[optB88-vdW//rev-vdW-DF2] the reaction SiBrN(CH3)2* → SiN(CH3)2* + Br* on Si-terminated hexagonal MoSi2(10-11) (remark: the same calculation in rev-vdW-DF2 missed its lab check): reaction barrier measured from the adsorbed reactant = 0.49 eV
[rev-vdW-DF2] β-Si3N4(0001) (NH2: 6.0 nm⁻², NH: 6.0 nm⁻²), band of the N-H stretch of hydrogen-bonded NH bonded to two Si (the lower in wavenumber of 2 such; one mode per cell) at the reacting site after the step N-H* + SiMe3Cl → N-SiMe2Cl* + CH4, 1.5 nm² cell (remark: not checked against measurements; the product may have lower forms): surface-normal component of the infrared intensity per cell = 89 km/mol
[PBE0-D3(BJ)] gas-phase reaction [Li(NMe2)]2 → 2 Li(NMe2) (remark: not checked against measurements): dissociation enthalpy at 298 K = 237.3 kJ mol⁻¹, entropy of reaction at 298 K and 1 bar = 169 J/(mol K)
[ωB97M-V/SMD//B3LYP-D4 with no outer waters] the aqueous conversion of [Fe(C2O4)(H2O)4] (octahedral, quintet, ligand bound by 2 carboxyl O) to [Fe(C2O4)(H2O)3] (trigonal bipyramidal, quintet, ligand bound by 2 carboxyl O), balanced by liquid water; ligand, in any protonation state: oxalate (remark: not checked against measurements): standard Gibbs energy difference (products − reactants) at 25 °C = 13.7 kJ mol⁻¹
[r2SCAN+rVV10] HCl/AlN(10-10) (9.7 molecules nm⁻² adsorbed on the clean surface), 0.93 nm² cell (remark: a rebuilt layer, which a real surface needn't reach): mean net atomic charge (Bader) of added H with 1 N neighbors = 0.39 e, average H-N distance for added H with 1 bonded N neighbors = 1.025 Å
[r2SCAN molecular dynamics] graphite(0001) surface, one impact of a neutral 14 eV Ar atom, incident at 60° from the normal, on a line that passes 1.80 Å from C at the top and 0.95 Å from C at the top, slab at 0 K (remark: not checked against measurements; one trajectory, not a mean): number of substrate bonds left broken = 0.00
[r2SCAN+rVV10//rev-vdW-DF2] Ti(C2H5)CpCl2 adsorbed on Al-terminated γ-TiAl(110) (remark: the same calculation in rev-vdW-DF2 missed its lab check; the slab's lower magnetic state isn't used): formation energy referenced to solid Ti and gas-phase CH4, HCl and H2 = 3.11 eV
[RPBE//rev-vdW-DF2] splitting of surface-bound BH into adsorbed boron and hydrogen atoms on Co(0001) (remark: not checked against measurements): energy change of the surface reaction, each species adsorbed on its own = 0.43 eV
[r2SCAN+rVV10] wurtzite ZnO co-doped with Li (4.17% of cation sites) and Y (4.17% of cation sites), stress-free, one quasi-random Zn44Li2Y2O48 cell (remark: not checked against measurements): open-circuit longitudinal sound velocity along the c axis = 6.20 km/s
[r2SCAN+rVV10] amorphous Ta2O5 with 4.7 OH per nm², MoO2Cl2 adsorbed on a full inhibitor layer of ethanol (bound by EtOH + OH* → C2H5O* + H2O; 4.7 per nm²), 1.27 nm² cell (remark: one patch of a glass that a learned potential made; the slab has a lower form): closest Cl···Ta contact, Cl of the molecule to Ta of the surface = 2.64 Å, nearest-neighbour distance from the molecule's Mo to inhibitor O = 2.07 Å, z(Mo, precursor) − z(top heavy atom, undisturbed layer) = -0.6 Å, net QTAIM (Bader) charge of the adsorbed species = -0.13 e
[r2SCAN+rVV10//rev-vdW-DF2] fragmentation of the adsorbed aluminum amidinate Al(Me-amd)(CH3)2 into adsorbed Al(Me-amd)(CH3) and adsorbed CH3 on Al3Sc(111) terminated by a plane of aluminum and scandium atoms, Me-amd: N,N'-dimethylacetamidinate (remark: this method puts whole depositions too far uphill): energy change of the surface reaction, each species adsorbed on its own = -0.26 eV
[RPBE on r2SCAN+rVV10 geometries] single Pd atom on free-standing monolayer 1H-MoSe2 with a V_MoSe6 vacancy complex (one Mo and its six Se neighbours missing) (remark: the same calculation in r2SCAN+rVV10 missed its lab check; includes a lasting relaxation of the sheet; the empty opening is metastable): E_sheet + E_free atom − E_sheet+atom at the most stable site = 4.19 eV, energy at the penetration transition state, referenced to the free atom = -3.74 eV, ΔE at the most stable site, relative to an adatom on the defect-free sheet = -2.81 eV, saddle-point energy for permeation through the sheet, relative to an adatom on the pristine sheet = -2.35 eV
[DFT-HSE06] α-stannous oxide (P4/nmm, no. 129), C_O defect (remark: a further charge may be stable; this method missed its lab check): highest stable charge q = 0.00 e
[r2SCAN+rVV10//rev-vdW-DF2] elementary step SiI3N(CH3)2* → N(CH3)2* + SiI3* over the Si termination of C49-TiSi2(021) indexed with a < c < b (remark: the same calculation in rev-vdW-DF2 missed its lab check; only an estimate, as no saddle converged): reaction barrier measured from the adsorbed reactant = 1.38 eV, transition-state energy relative to the gas-phase reactant = 0.60 eV
[HSE06 ΔSCF] SiO2 on Si(001) (model 3), O atom (bonded to 3 Si at 1.76 to 1.88 Å; 2.6 Å from the defect's centre; 1.6 Å into the Si from the interface) at interstitial H (charge +1; 0.5 Å into the amorphous SiO2 from the interface) in a stack (remark: atoms' shifts narrowly missed their lab check; one small model of the interface; includes a wider rearrangement of the stack): O 1s core-level shift (CLS) referenced to the same atom in the defect-free cell = 2.18 eV
[DFT-r2SCAN] Cl-for-O substitution in amorphous In-Zn oxide with 1 In to every 1 Zn, charge +1, as a chloride ion, with Cl bonded to In at 2.49 Å, In at 2.54 Å, In at 2.61 Å (remark: a learned potential made the glass): harmonic wavenumber of the highest localised defect vibration (host immobilised) = 316 cm⁻¹, Bader charge of that Cl = -0.65 e
[DFT-r2SCAN] beta-Ga2O3 (C2/m), interstitial C, in its lowest form at each charge (remark: not checked against measurements): relaxation volume for q = +4, EF at the VBM = 13.3 Å3, defect relaxation volume in charge state +4 at EF = E_CBM = 42.2 Å3, gradient of formation energy against tensile biaxial strain, (001) plane, charge +4, p-type limit (EF at VBM) = -110 meV/%, rate of change of formation energy with axial tensile strain, stress applied along [100] only, charge +4, electron chemical potential at the valence band maximum = 64 meV/%
[RPBE//rev-vdW-DF2] the reaction CH2CHCHO* → CHCHCHO* + H* on Cu(111) (remark: the reactant is unbound in this method, so this means little): reaction barrier measured from the adsorbed reactant = 1.16 eV
[DFT-r2SCAN] a-InGaZnO4 model prepared by cooling at 270 K/ps, H atom (of a hydroxyl; nearest O at 0.966 and 2.48 Å; its O has Ga at 2.05 Å (which has 5 O), Ga at 2.10 Å (5 O), Zn at 2.18 Å (4 O)) at interstitial H (charge -1; as a hydroxyl; nearest metals Ga at 2.5 Å, Ga at 2.6 Å, Zn at 2.6 Å, Ga at 2.8 Å and Zn at 2.9 Å) (remark: such values missed their lab check, which had only other elements; a learned potential made the glass; it may ionize in a larger cell; metals trap two of the electrons, and in HSE06 such forms are almost never as stable as charge +1): ²H NMR quadrupolar coupling parameter C_Q = 0.300 MHz, ηQ = 0.04
[HISS] Ti on Hf's site near the interface of amorphous HfO2 on amorphous SiO2, 0.4 Å into the amorphous HfO2 from interface 2, at a site bonded to 7 O (remark: one site in one model; a metastable level in HSE06; the glass itself may hold the carrier; includes a wider rearrangement of the stack; not converged with the cell's size; the same calculation in HSE06 missed its lab check): Et − Ev (-2/-3), a-HfO2 = 5.53 eV
[RPBE//rev-vdW-DF2] CH2CCH* → CHCCH* + H* on Rh(211): reaction barrier measured from the adsorbed reactant = 0.58 eV
[LC-ωPBE-D3(BJ)/SMD//B3LYP-D4 with no outer waters] reaction [Au(H2O)2]⁺ + C3H3N2⁻ ⇌ [Au(C3H4N2)(OH)] + H2O in water, ligand, in any protonation state: imidazole (remark: the same calculation in ωB97M-V/SMD missed its lab check; the method's mean absolute error on like measurements is 8.8 log units): log K for binding at 25 °C = 29.8
[PBE0-D3(BJ)] the gas-phase reaction MoO2(tBu-amd)2 + H2 → MoO2H(tBu-amd) + HtBu-amd, tBu-amd: N,N'-di-tert-butylacetamidinato (remark: not checked against measurements): ΔH‡ (298 K), one step, relative to separated reactants = 130.9 kJ mol⁻¹, single-step activation entropy from isolated reactants at T = 298 K, p = 1 bar = -131 J/(mol K)
[r2SCAN+rVV10] monolayer WS2 with an adsorbed Cu_2 cluster, unreacted with the surface (remark: this method missed its lab check): energy of the heaped or upright form less the flat-lying form = -0.11 eV